When the aluminum-aluminum pair (Al_{Si}–Al_{Si}) in 4H-silicon carbide (P6₃mc) (on the hexagonal site of Si and the hexagonal site of Si, net spin 1 μB at charge -1 and 0 μB at charge -2) is calculated with DD-r2SCAN (remark: the pair isn't bound at some charges; from an extrapolated curve; such barriers missed their lab check, and real ones can be far lower), the classical hole capture barrier at charge -2 from the configuration coordinate diagram is 0.56 eV.
We ran rev-vdW-DF2 on the cleavage of CCCHCC* into CCHCC* and C* on Al/Cu-terminated θ-CuAl₂(101) (remark: this method missed its lab check; the saddle has no imaginary mode on a rigid slab; the barrier may be too low, as DFT didn't follow the whole path) and found that its transition-state energy relative to the adsorbed reactant is 1.74 eV.